| formula | space group | case | functional | remark | result |
|---|---|---|---|---|---|
| oxygen vacancy (V_O) close to the interface between amorphous SiO2 and amorphous InGaZnO4 | - | 5.9 Å into the amorphous SiO2 from interface 2, total charge 0, reaction: Si-Si + HF → Si-F + H-Si | r2SCAN + transition-state theory with a kT/h prefactor | one path at one site in one model; may include a change elsewhere in the stack; not checked against measurements | log10 of the zero-point-corrected reverse rate per second (at 125 °C) -11.8; log10 of the zero-point-corrected reverse rate per second (at 400 °C) -1.5 |
| Cp adsorbed on Al/Ni-terminated NiAl(110) precovered with 3.7 I per nm² | - | A = 1.64 nm² | RPBE//rev-vdW-DF2 | the same calculation in rev-vdW-DF2 missed its lab check on clean surfaces; the clean surface's cell may differ in width | change in adsorption energy from the clean surface (positive if weaker) 0.04 eV |
| Bi5Cu4S10 | C2/m | r2SCAN structure, axes b < c < a | LAK | - | mean Fermi velocity 2.32 ×10⁵ m/s |
| amorphous In-Ga-Zn-O (In:Ga:Zn = 4:2:3) | - | Zn atom (neighbours O at 1.93, 1.98, 2.17 and 2.37 Å; H at 1.70 Å; nearest metal Zn at 2.61 Å; 1.7 Å from the defect) at an O vacancy holding one H (charge +1; as H on metal; the missing O was bonded to 1 In, 1 Ga and 2 Zn; nearest metals Zn at 1.9 Å, Zn at 2.0 Å, Ga at 2.9 Å, Ga at 3.0 Å and In at 3.7 Å) | LAK on r2SCAN geometries | such values missed their lab check; a learned potential made the glass; includes a lasting rearrangement of the glass; the sign means little, as η is near 1 | quadrupole coupling C_Q of ⁶⁷Zn -18.1 MHz; field-gradient asymmetry η 0.98 |
| wurtzite-structure AlN with 33.3% of its cation sites occupied by Sc | - | (0001) film, +2% biaxial strain, one Al32Sc16N48 SQS, lowest-barrier unconstrained switching path found, 48 f.u. | GGA-PBEsol | not checked against measurements | switching barrier 48.8 meV per formula unit |
| non-crystalline In-Zn oxide of metal composition In:Zn = 1:2 | - | O atom (neighbours In at 2.07 Å (which has 5 O), In at 2.16 Å (6 O), In at 2.19 Å (5 O), In at 2.24 Å (5 O); 2.63 Å from the defect) at interstitial H (charge -1; as H on metal; nearest metals In at 1.9 Å, In at 1.9 Å, In at 3.1 Å, Zn at 3.1 Å and Zn at 3.2 Å) | r²SCAN | such values missed their lab check; a learned potential made the glass; usually not the lowest form at this charge; the sign means little, as η is near 1 | quadrupole coupling C_Q of ¹⁷O 2.58 MHz; field-gradient asymmetry η 0.96 |
| monoclinic HfO2 | P2_1/c, monoclinic | point defect Rh_Hf, net magnetization 2 μB (q = +1), 1 μB (q = 0) | DD-r2SCAN | the spin is unsure; such values missed their lab check | relaxation energy (charge +1, from the geometry of charge 0) 0.78 eV; Huang Rhys factor (charge +1, from the geometry of charge 0) 22; effective phonon energy (charge +1, along the +1/0 configuration coordinate) 27 meV; relaxation energy (charge 0, from the geometry of charge +1) 0.89 eV; Huang Rhys factor (charge 0, from the geometry of charge +1) 23; effective phonon energy (charge 0, along the +1/0 configuration coordinate) 31 meV |
| the aqueous cleavage of the Si-O bond of Si(CH3)3-OSi(OH)3 (a cluster model of a silylated oxide or low-k film) by acetic acid | - | 3 further explicit waters, etchant at 1 mol/L, associative path | ωB97M-V/SMD//B3LYP-D4 | this method missed its lab check | electronic energy of the reactant complex relative to the separated reactants -53.9 kJ/mol; electronic energy of the first transition state relative to the separated reactants (Si-O forms and 2 H transfers) 46.5 kJ/mol; electronic energy of the intermediate relative to the separated reactants (adduct) 41.1 kJ/mol; electronic energy of the second transition state relative to the separated reactants (Si-O breaks and H transfer) 43.7 kJ/mol; electronic energy of the product complex relative to the separated reactants -23.8 kJ/mol |
| formation of Si(OH)(GeH3)(OSiH3)2 and GeH4 from H2O and Si(GeH3)2(OSiH3)2 in aqueous solution | - | 1 M undissociated species in pure water, implicit solvent only | PBE0-D3(BJ)/SMD//B3LYP-D4 | checked against only a few measurements | Gibbs energy of reaction at 25 °C -94.2 kJ/mol |
| wurtzite AlN | P63mc | Ce on Al's site, charge +1 | r²SCAN | - | distance from Ce to N (the 3 nearest N) 2.16 Å; stretching force constant between Ce and N (the 3 nearest N) 10.4 eV/Å²; distance from Ce to N (the 4th nearest N) 2.21 Å; stretching force constant between Ce and N (the 4th nearest N) 8.3 eV/Å² |
| elementary step MoBr4* + SiCl3* → MoBr3* + SiBrCl3* on Si-terminated tetragonal MoSi2(112) | - | - | rev-vdW-DF2 | close to its periodic image, so may depend on the cell's size; further bonds break past the saddle | Mo-Br distance in the transition state (breaking bond) 3.40 Å; Br-Si distance in the transition state (forming bond) 2.72 Å; magnitude of the transition state's imaginary frequency (rigid slab) 60 cm-1; net Bader charge on the adsorbate in the transition state -1.54 e; zero-point correction to the forward barrier -0.02 eV |
| the gas-phase dissociative ionization e⁻ + GeCl4(NMe3) → GeCl4 + NMe3⁺ + 2 e⁻ | - | - | ωB97M-V//ωB97X-D3(BJ) | not checked against measurements | thermochemical threshold energy at 0 K 7.97 eV |
| BN | F-43m, cubic | intrinsic SF on (111), 2% in-plane biaxial compression | r²SCAN | - | expansion normal to the fault 0.034 Å; step in an electron's potential energy across the fault (going towards the cation face) 0.056 eV |
| gas-phase reaction SiCl3(CH2CH2CH3) + Si(CH3)(OSiH3)3 → SiCl2(CH3)(CH2CH2CH3) + SiCl(OSiH3)3 | - | second reactant: a molecular model of a methyl; surface modeled: a low-k organosilicate | CCSD(T)//ωB97X-D3(BJ) | not checked against measurements | reaction enthalpy at 298 K -8.2 kJ/mol |
| oxygen vacancy (V_O) close to the interface between amorphous HfO2 and amorphous In2O3 | - | 0.7 Å into the amorphous HfO2 from interface 2, total charge 0, reaction: the O vacancy + H2 → 2 H on its cations | HSE06 | one path at one site in one model; the H2 is bound to the site; may include a change elsewhere in the stack; not checked against measurements | reverse barrier 1.06 eV |
| AlMe3 adsorbed on chlorinated rutile TiO2(110), with 2.6 terminal Cl and 2.6 bridging Cl per nm² | - | 0.87 intact molecules per nm² | HSE06-D3//r2SCAN+rVV10 | not checked against measurements; depends on the slab's thickness; at best metastable, as a reacted form is lower in r2SCAN+rVV10 | adsorption energy (against half a free Al2Me6 molecule) -0.83 eV |
| wurtzite AlN with Zn on 8.33% of the cation sites and Hf on 8.33% of the cation sites | - | (0001) film at 0% biaxial strain, one quasi-random Al40Zn4Hf4N48 cell | LDA | not checked against measurements | longitudinal sound speed along c at open circuit 8.85 km/s |
| low-density a-InGaZnO4 (ρ = 5.53 g/cm³) | - | O atom (bonded to 1 In, 1 Ga and 1 Zn; 2.96 Å from the defect) at an O vacancy holding one H (charge -1; as H on metal; the missing O was bonded to 1 Ga and 2 Zn; nearest metals Zn at 1.8 Å, Zn at 2.5 Å, Ga at 2.7 Å, Zn at 3.4 Å and Ga at 3.8 Å) | r²SCAN | not checked against measurements; a learned potential made the glass; metals trap two of the electrons, and in HSE06 such forms are almost never as stable as charge +1; without the cell's charged background, about 0.2 eV higher per unit of positive charge; with the core hole its sign may differ | initial-state O 1s binding-energy shift (relative to its element's mean in the defect-free film) -0.32 eV; initial-state O 1s binding-energy shift (relative to the same atom without the defect) 0.15 eV |
| pristine iridium (111) substrate | - | C atom (bonded to 3 H and Al, and to Ir of the surface) of intact adsorbed AlMeCl2, areal coverage of 0.98 per square nanometer | r2SCAN+rVV10 | - | shortest bond length C-H 1.09 Å; longest bond length C-H 1.11 Å; bond length C-Al 2.27 Å; bond length C-Ir (to the surface) 2.18 Å; height above the adsorbate-free surface's top heavy atom 2.3 Å |
| LuSi | Cmcm | interstitial N | r²SCAN | not checked against measurements | formation energy relative to that of N's most stable site (extreme Lu-rich limit, where a native defect costs no energy) 0.89 eV; formation energy relative to that of N's most stable site (extreme Si-rich limit, where a native defect costs no energy) 0.00 eV; formation energy relative to that of N's most stable site (chemical potentials midway between their two extremes) 0.00 eV |
| organosilicate glass (SiCOH) with two methyl groups to three Si (modelled as Si27C18O45H54) | - | reaction Si-CH3 + H2S → Si-SH + CH4 of one molecule with one Si-CH3 bond, at one 1.84 Å bond picked for a low product, with the attacked Si bonded to 3 O and 1 C, and the leaving C to 3 H and 1 Si at angles of 110°, 111° and 111° to the bond | transition-state theory on r2SCAN+rVV10 | not checked against measurements; the glass is a bond-switching model; may be several orders of magnitude too high; no tunnelling or back reaction | log10 of the rate constant in s⁻¹ (once the molecule is beside the bond, 25 °C) -36.8; log10 of the rate per bond in s⁻¹ (in equilibrium with the gas at 1 bar, 25 °C) -37.8 |
| wurtzite GaN with Sc on 50% of the cation sites | - | (0001) film at 0% biaxial strain, one quasi-random Ga24Sc24N48 cell, lowest unconstrained path found for polarization reversal in 48 formula units | LDA | not checked against measurements | switching barrier 59.2 meV per formula unit |
| amorphous In-Ga-Zn-O (In:Ga:Zn = 5:1:6) | - | Zn atom (bonded to 4 O; 2.60 Å from the defect) at interstitial H (charge -1; as a hydroxyl; nearest metals Zn at 2.4 Å, Ga at 2.5 Å, Zn at 2.6 Å, In at 2.8 Å and In at 3.0 Å) | HSE06 on r2SCAN geometries | such values missed their lab check; a learned potential made the glass; it may ionize in a larger cell; metals trap two of the electrons, and in HSE06 such forms are almost never as stable as charge +1 | quadrupole coupling C_Q of ⁶⁷Zn -15.6 MHz |
| C | Fd-3m, cubic | C primary knock-on atom (PKA), primary knock-on atom with 4 bonds to C, given 39.1 eV of kinetic energy along [-1 -0.52 -0.09], 43° from head-on with a bonded neighbor, aimed 0.8 Å wide of the C atom 2.4 Å ahead, one 184-atom simulation at 0 K | r2SCAN molecular dynamics | - | potential energy over the perfect crystal's (at 24.57 fs) 33.36 eV; potential energy over the perfect crystal's (at 36.2 fs) 27.68 eV; potential energy over the perfect crystal's (at 54.22 fs) 26.69 eV; potential energy over the perfect crystal's (at 81.01 fs) 26.81 eV; potential energy over the perfect crystal's (at 122.18 fs) 24.77 eV; potential energy over the perfect crystal's (at 180.42 fs) 20.91 eV |